Calculated properties

According to DFT-r2SCAN, cleavage along the (100) plane of NiSi2 [Fm-3m, No. 225] (fluorite structure, cleaved between atomic planes 1.35 Å apart, one face Si-terminated and the other Ni-terminated) has a cleavage stress σ at an opening of 1.05 Å (unrelaxed) of 18.3 GPa, a cleavage stress σ at an opening of 1.4 Å (unrelaxed) of 13.7 GPa, a cleavage stress σ at an opening of 1.9 Å (unrelaxed) of 8.27 GPa, a cleavage stress σ at an opening of 2.6 Å (unrelaxed) of 3.54 GPa and a cleavage stress σ at an opening of 3.6 Å (unrelaxed) of 0.95 GPa. At the DFT-r2SCAN level, an As dangling bond (backed by three Ga) with added F near the interface of HfO2 on GaAs(110) (1.1 Å into the GaAs from interface 2, the lower (110) face of GaAs against HfO2) (remark: one site in one model; the site was built around H, so may be tight; a lower structure may be missing; the passivant doesn't stay bonded at the defect; the defect moves or rebonds away from this site; its depth differs with its charge; not checked against measurements) shows a passivation energy referenced to molecular F2 (negative = exothermic, EF at mid-gap of GaAs) of -4.48 eV and a passivation reaction energy (negative if exothermic) from HF, releasing 1/2 H2, Fermi level at mid-gap of GaAs of -1.66 eV. At the optB88-vdW//rev-vdW-DF2 level, CH3C(a) → CH2C(a) + H(a) on the Ir(100) facet (remark: not checked against measurements) shows a ΔE_rxn (species adsorbed separately) of 0.16 eV. At the HISS level, an H-occupied O vacancy in amorphous Sn-Zn oxide with Sn:Zn = 2:1 (averaged over sites, Fermi level at EC, chemical potentials from ½O2 and ½H2) (remark: a learned potential made the glass; not checked against measurements; some of its traps are shallow in r2SCAN, and may ionise in a larger cell; at some sites another trap is over 1 eV lower) shows a defect formation energy E^f[X^q] for q = -1 of 4.20 eV. According to DFT-r2SCAN, a Ga atom (bonded to 4 O; 2.86 Å from the defect) at interstitial H (charge -1; as H on metal; nearest metals Ga at 1.7 Å, Ga at 1.9 Å, Ga at 2.8 Å, Ga at 2.9 Å and In at 3.3 Å) in amorphous In-Ga-Zn oxide (In:Ga:Zn = 3:2:1) (remark: not checked against measurements; a learned potential made the glass; usually not the lowest form at this charge; without the cell's charged background, about 0.2 eV higher per unit of positive charge; with the core hole its sign may differ) has a Ga 1s binding energy shift in the initial-state approximation, relative to the Ga mean in the pristine film of -0.04 eV and a Ga 1s binding energy shift in the initial-state approximation, relative to the same atom without the defect of -0.10 eV. At the DD-PBE0 on r2SCAN geometries level, ruthenium interstitial in amorphous Ge2As3Se5 (Fermi energy at midgap) (remark: not checked against measurements; a learned potential made the glass; the guest binds to a flaw of the glass in some cells) shows a lowest-energy charge state of 0.00 e. According to DD-PBE0 on HSE06 geometries, Ba on Hf's site next to W on Hf's site in monoclinic HfO2 [P21/c] (charge -1, spin 1/2, about C1 symmetry, nucleus: Hf with 7 O at 2.06 to 2.19 Å, 3.24 Å from the atom with the most spin) (remark: hardly checked against measurements for such a metal; the isotropic part lacks core polarization) has an A_iso(¹⁷⁷Hf) of 36.2 MHz and a ¹⁷⁷Hf anisotropic hyperfine parameter b (A∥ = a + 2b) of 1.31 MHz. According to DD-PBE0 on HSE06 geometries, a defect pair of a substitutional Ge impurity at the Al site and a substitutional S impurity at the N site in wurtzite AlN [P6_3mc, No. 186] (charge -1, spin 1/2, about Cs symmetry, nucleus: S with 3 Al at 2.18 to 2.20 Å and 1 Ge at 2.52 Å, part of the defect, 2.52 Å from the atom with the most spin) (remark: the sign means little, as η is near 1) has a ³³S nuclear quadrupole coupling constant of 1.11 MHz. At the LAK ΔSCF on r2SCAN geometries level, the metal atom (of those within 4 Å) whose 1s level changes most at an O vacancy (charge +2) in amorphous In-Ga-Zn oxide (In:Ga:Zn = 5:1:6) (remark: not checked against measurements; a learned potential made the glass; some sites aren't minima in HSE06; some sites include a lasting rearrangement of the glass) shows an In 3d binding energy shift scatter (1σ, 14 sites where the selected atom is In) of 0.23 eV. According to B2GP-PLYP-D3(BJ)//ωB97X-D3(BJ), the gas-phase ion-pair formation e⁻ + BMe2(hfac) → BMe2⁺ + hfac⁻ + e⁻ (hfac: hexafluoroacetylacetonato) (remark: not checked against measurements) has a thermochemical threshold at 0 K of 7.54 eV. At the r2SCAN with a full core hole level, an O atom (neighbours Ga at 1.86 Å (which has 4 O), Ga at 1.91 Å (4 O), In at 2.16 Å (5 O)) in amorphous In-Ga mixed oxide with a molar In-to-Ga ratio of 1:2 (defect-free, melt-quenched sample 1, broadened by 1 eV, energy scale aligned to the experimental peak of ZnO) (remark: not checked against measurements; a learned potential made the glass) shows a X-ray absorption cross-section σ at O K-edge peak 1 of 3 of 1.34 Mb, an O K-edge XAS peak cross-section (peak 2 of 3) of 0.85 Mb and a σ_abs at the 3rd of 3 O K-edge peaks of 0.77 Mb. At the HSE06 (relaxed in HSE06) level, O interstitial in 2:1:1 (In:Ga:Zn) amorphous In-Ga-Zn oxide (site where it relaxes to a peroxide ion in the 0 charge state, with one O coordinated to In at 2.12 and 2.22 Å and the other to Zn at 2.01 Å and In at 2.16 Å) (remark: a learned potential made the glass; not checked against measurements, and a related check on crystals missed; one site in one model) shows an effective Hubbard correlation energy U of the defect of -0.83 eV. According to rev-vdW-DF2, B at a subsurface interstitial site of the Co/Si-terminated CoSi2(110) surface (1.2 B atoms/nm², lowest-energy site within 2.15 Å below the surface) (remark: a host atom moved far off its site) has a B z-coordinate relative to the top atoms of the clean slab (positive towards vacuum) of -0.61 Å, a minimum B–Co interatomic distance of 1.99 Å, a minimum B–Si interatomic distance of 2.04 Å and a Bader charge of the boron atom of -0.58 e. According to r2SCAN+rVV10, Ta(NMe2)5 adsorbed on α-cristobalite SiO2(101) with 4.9 F per nm² (adsorbed without dissociation, 0.61/nm²) (remark: not checked against measurements) has an E_slab+ads − E_slab − E_ads,free of -0.69 eV. According to r2SCAN ΔSCF on r2SCAN+rVV10 geometries, a C atom (bonded to 2 H, N and C; one of 8 alike) of intact adsorbed Hf(NEt2)4 on a-Al2O3 (7.2 OH/nm²) (surface concentration Γ = 0.45 nm⁻²) (remark: not checked against measurements; one small patch, and a learned potential made the glass; the surface is metastable, as it has a lower form; at best metastable, as a reacted form is lower) has a core-level C 1s binding-energy shift (relative to C bonded to 2 H, N and C in gaseous Hf(NEt2)4, a mean over 8 such atoms) of -0.85 eV, an initial-state part of the C 1s shift (relative to C bonded to 2 H, N and C in gaseous Hf(NEt2)4, a mean over 8 such atoms) of -0.26 eV and a final-state (screening) part of the C 1s shift (relative to C bonded to 2 H, N and C in gaseous Hf(NEt2)4, a mean over 8 such atoms) of -0.59 eV. At the r2SCAN+rVV10 level, the etch step (*As)2(*AsBr)GaBr → the surface without it + GaBr(g) (GaBr leaving; once the site has reacted with 1 Br2) on bare GaAs(110) (1.35 nm² cell) (remark: a structure isn't fully relaxed; it's only for a move to another site; the saddle may be that of another motion) shows a Ga-As distance at the transition state (a bond that the reaction breaks, shortest of 3) of 3.00 Å and a Ga-As distance at the transition state (a bond that the reaction breaks, longest of 3) of 5.28 Å. At the transition-state theory with Eckart tunneling on ωB97M-V//ωB97X-D3(BJ) level, the gas-phase silylation VCl4 + SiH4 → V(SiH3)Cl3 + HCl (remark: not checked against measurements) shows a common logarithm of the high-pressure limiting rate coefficient in cm³ molecule⁻¹ s⁻¹ at 100 °C of -34.6, a common logarithm of the high-pressure limiting rate coefficient in cm³ molecule⁻¹ s⁻¹ at 200 °C of -29.9, a common logarithm of the high-pressure limiting rate coefficient in cm³ molecule⁻¹ s⁻¹ at 300 °C of -26.7 and a common logarithm of the high-pressure limiting rate coefficient in cm³ molecule⁻¹ s⁻¹ at 400 °C of -24.5. According to DFT-PBEsol, InN [P63mc] (wurtzite structure, in tension along [2-1-10], other stresses relaxed) has a true tensile stress at 15% strain of 17.5 GPa, a true tensile stress at 17.5% strain of 19.0 GPa, a true tensile stress at 18.2% strain of 19.0 GPa, a true tensile stress at 18.9% strain of 19.1 GPa, a true tensile stress at 20% strain of 19.0 GPa and a true tensile stress at 21.2% strain of 18.4 GPa. At the CCSD(T)//ωB97X-D3(BJ) level, the gas-phase dissociative electron attachment e⁻ + Si(nBu)F3 → SiF3 + nBu⁻ (remark: not checked against measurements) shows a thermochemical threshold at 0 K of 4.23 eV. At the r2SCAN+rVV10 on rescaled r2SCAN geometries level, B migration by the interstitial mechanism in Ti2CN [I41/amd] (remark: not checked against measurements) shows a diffusion barrier in the (001) plane without zero-point correction of 1.13 eV and a diffusion barrier in the (001) plane with r2SCAN zero-point correction of 1.12 eV. According to RPBE on rescaled rev-vdW-DF2 geometries, an interstitial F atom beneath the NiAl(100) surface with Al termination (least strongly bound atom of the F adlayer (10.6 nm⁻², 7 per cell), lowest-energy site at a depth of 2.15 to 4.3 Å, other adatoms remaining on the surface) (remark: the same calculation in rev-vdW-DF2 missed its lab check on pure metals; reference state: metastable, as a structure with a displaced host atom lies lower) has a relative energy vs. surface F of 4.33 eV. According to binary-encounter-Bethe (BEB) theory on G0W0 levels//ωB97X-D3(BJ), gaseous IrCp(NCMe) (name: (acetonitrile)(cyclopentadienyl)iridium) (remark: not checked against measurements) has an electron-impact total ionization cross section (TICS) at 50 eV of 25.4 Å², an electron-impact total ionization cross section (TICS) at 70 eV of 26.6 Å², an electron-impact total ionization cross section (TICS) at 100 eV of 25.7 Å², an electron-impact total ionization cross section (TICS) at 200 eV of 20.4 Å², an electron-impact total ionization cross section (TICS) at 500 eV of 11.9 Å² and an electron-impact total ionization cross section (TICS) at 1000 eV of 7.24 Å². According to r2SCAN+rVV10 on r2SCAN geometries, iridium interstitial in amorphous La2Hf2O7 (charge state +1, EF at midgap, averaged over the lowest-energy site of each cell) (remark: not checked against measurements; a learned potential made the glass) has a solution energy with respect to elemental bulk Ir of 2.50 eV and a solution energy with a gas-phase Ir atom as reference of -5.08 eV. At the rev-vdW-DF2 level, TiN(100) with one N at 4.3 Å depth replaced by Ir shows an Ir z-coordinate relative to the top atoms of the clean slab (positive towards vacuum) of -4.16 Å, an Ir displacement from the ideal lattice site of 0.14 Å, a minimum Ir–Ti interatomic distance of 2.31 Å, a Bader charge of the iridium atom of -1.30 e and a maximum displacement of the host atoms of 0.42 Å. At the ωB97X-D3(BJ) level, the gas-phase oxidative addition Ir(hfac)(CO)2 + HI → IrH(hfac)I(CO)2 (hfac: hexafluoroacetylacetonate) shows a Hirshfeld charge of Ir in the first reactant of 0.10 e, an internuclear distance of the reacting I–H bond in the second reactant of 1.61 Å, an I–H Mayer bond order in the second reactant (reacting bond) of 0.99 and a Hirshfeld atomic charge q(I) in the second reactant of -0.06 e. At the RPBE ΔSCF on r2SCAN+rVV10 geometries level, an I atom (bonded to 3 W of the surface) of reacted TiI4 (split into I3Ti (on W) and I (on W)) on clean W(110) (surface concentration Γ = 0.88 nm⁻²) (remark: its lab check passed, but had no case like this; other products may be lower) shows an I 3d5/2 BE (vs. EF, one-point calibration to experiment) of 620.46 eV. According to PBE0-D3(BJ) on r2SCAN+rVV10 geometries, the reaction As-As + HF → As-F + H-As of one molecule with one As-As bond in As2Se3 in non-crystalline form (single bond picked as typical, 2.51 Å, attacked As with Se/As neighbour counts 2/1, leaving As with Se/As counts 2/1, angles 94° and 101° to the bond) (remark: a learned potential made the glass) has a calculated zone-centre energy gap of the cell prior to the molecule's arrival of 2.40 eV, a calculated reactant-state energy gap of the cell at the Gamma point (molecule alongside) of 2.34 eV and a calculated cell bandgap at the Γ point after the reaction of 2.23 eV. At the r2SCAN molecular dynamics level, one impact of a neutral 25 eV Xe atom on clean Si(100)-p(2×2) asymmetric-dimer surface after addition of 10.2 Cl/nm² (θi = 0°, b = 1.55 Å from Cl at −0.7 Å and 1.81 Å from Cl at −1.9 Å relative to the top, T_slab = 0 K) (remark: one trajectory, not a mean) shows a largest depth attained by Xe along the inward normal from the uppermost host atom (negative above it) of 3.34 Å, a nearest approach of the impinging particle to any chlorine atom of 2.29 Å, a nearest approach of the impinging particle to any silicon atom of 2.52 Å, a max. recoil KE of any Si slab atom of 1.41 eV and a max. recoil KE of any Cl slab atom of 4.50 eV. At the ωB97X-D3(BJ) level, gaseous MnCp(CO)2(CNMe) (name: dicarbonyl(cyclopentadienyl)(methyl isocyanide)manganese) shows a minimum center–ligand bond length r(Mn–C) of 1.789 Å, a longest Mn–C distance from the central atom to a ligand of 2.146 Å, a smallest ∠(C–Mn–C) of 92 degrees, a θ_max(C–Mn–C) of 93 degrees, a lowest value of ∠C–Mn–Cp of 123 degrees and a widest C-Mn-Cp bond angle of 124 degrees. According to DFT-r2SCAN, an O atom (bonded to 4 Zn; 3.33 Å from the defect) at an O vacancy holding one H (charge -1; as H on metal; the missing O was bonded to 3 In and 1 Zn; nearest metals Zn at 1.8 Å, In at 1.9 Å, Zn at 2.0 Å, In at 2.8 Å and In at 3.7 Å) in amorphous In-Zn mixed oxide with a molar In-to-Zn ratio of 1:3 (remark: not checked against measurements; a learned potential made the glass; it may ionize in a larger cell; metals trap two of the electrons, and in HSE06 such forms are almost never as stable as charge +1; includes a lasting rearrangement of the glass; without the cell's charged background, about 0.2 eV higher per unit of positive charge; with the core hole its sign may differ) has an O 1s binding energy shift in the initial-state approximation, relative to the O mean in the pristine film of 0.12 eV and an O 1s binding energy shift in the initial-state approximation, relative to the same atom without the defect of -0.11 eV. According to DFT-HSE06, an O vacancy with added H near the interface of GeO2 on Ge(001) (0.4 Å into the amorphous GeO2 from interface 1) (remark: one site in one model; the passivant doesn't stay bonded at the defect; this method missed its lab check) has an ε(+1/-1) − E_VBM, Ge of 0.33 eV. According to ωB97M-V/SMD//B3LYP-D4 with no outer waters, the aqueous conversion of [Sn(NH2OH)(OH)(H2O)2]⁺ (distorted seesaw, singlet, ligand bound by 1 O on N, protonated at amine N) to [Sn(NH2OH)(OH)(H2O)]⁺ (trigonal pyramidal, singlet, ligand bound by 1 O on N, protonated at amine N) (balanced by liquid water; ligand, in any protonation state: hydroxylamine) (remark: not checked against measurements) has a standard Gibbs energy difference (products − reactants) at 25 °C of -3.8 kJ/mol.